Calculated properties

NiFe3B2 (Fmm2, No. 42) (+2% biaxial strain in (001), no Poisson relaxation) was studied in PBEsol, where its net magnetization equals 1.00 Bohr magnetons per atom.
Within PBE, LaCo9Pt2 (P4/mbm) is found to have a net magnetization of 1.25 Bohr magnetons per atom.
Within LDA, lacunar spinel AlMo4S8 (F-43m, No. 216) (at 4.5 GPa) (remark: doubtful: the smearing may have much effect on the result) is found to have a net magnetization of 0.00 Bohr magnetons per atom.
Al4PtCoRh2 (P4/mmm, No. 123) was studied in PBEsol, where its net magnetization equals 0.05 Bohr magnetons per atom.
MnGeO3 (R-3, No. 148) (keeping the MnSnO3 lattice) was studied in AM05, where its net magnetization equals 0.00 Bohr magnetons per atom.
MnS (P63/mmc) (on the lattice of MnSe) was studied in PBE, where its net magnetization equals 2.37 Bohr magnetons per atom.
Within PBE, Ni2V3Ge (Fd-3m, No. 227) is found to have a net magnetization of 0.60 Bohr magnetons per atom.
SnFeMn (P6_3/mmc, No. 194) was studied in PBE, where its net magnetization equals 1.42 Bohr magnetons per atom.
Within PBE, VSSe (P-6m2, No. 187) (+2% biaxial strain in (0001), no Poisson relaxation) is found to have a net magnetization of 0.25 Bohr magnetons per atom.
Within PBE, Mn2K3Cl7 (I4/mmm, No. 139) is found to have a net magnetization of 0.83 Bohr magnetons per atom.
Within PBEsol, PtNiFe2B4 (Pm, No. 6) (-1% biaxial strain parallel to (001)) is found to have a net magnetization of 0.06 Bohr magnetons per atom.
Within PBE, Zr2Fe4Ge5 (Ibam, No. 72) is found to have a net magnetization of 0.74 Bohr magnetons per atom.
Within PBEsol, NbFeBa2O6 (P4/mmm, No. 123) (uniaxially strained by +1% along [100]) (remark: not the ground state) is found to have a net magnetization of 0.39 Bohr magnetons per atom.
TlFe3Te3 (P6_3/m, No. 176) (uniaxially strained by -1% along [0001]) was studied in HSE06, where its net magnetization equals 1.11 Bohr magnetons per atom.
Within PBEsol, Sc2Fe17C3 (R-3m) is found to have a net magnetization of 1.31 Bohr magnetons per atom.
GaFe3 (Fm-3m, No. 225) (keeping the Fe3Si lattice) was studied in SCAN, where its net magnetization equals 1.73 Bohr magnetons per atom.
Within SCAN, alpha-CrSr2O4 is found to have a net magnetization of 0.29 Bohr magnetons per atom.
SnVTi2Se8 (P-3m1, No. 164) (keeping the Hf2VSnSe8 lattice) was studied in vdW-DF-cx, where its net magnetization equals 0.09 Bohr magnetons per atom.
In the lab, unstrained Fe2O3 (α (hematite), R-3c) shows a saturation moment per atom of 0.002 μB (in a saturating field, along perpendicular to [111], weak ferromagnetic moment of canted antiferromagnet). Fe2O3 (R-3c, No. 167) (uniaxially strained by +1% along [1-100]) was studied in PBE, where its net magnetization equals 0.40 Bohr magnetons per atom.
FeLiK2F6 (P-3m1, No. 164) was studied in r2SCAN, where its net magnetization equals 0.50 Bohr magnetons per atom.
Within RPBE, MoMnBa2O6 (Fm-3m, No. 225) is found to have a net magnetization of 0.37 Bohr magnetons per atom.
Sn2Mn2O7 (Fd-3m, No. 227) was studied in r2SCAN, where its net magnetization equals 0.73 Bohr magnetons per atom.
CoNa3P2O8 (C2/c, No. 15) was studied in r2SCAN, where its net magnetization equals 0.29 Bohr magnetons per atom.
Ag3V (Pm-3m, No. 221) (+1% [111] uniaxial strain, lateral dimensions fixed) was studied in LDA, where its net magnetization equals 0.84 Bohr magnetons per atom.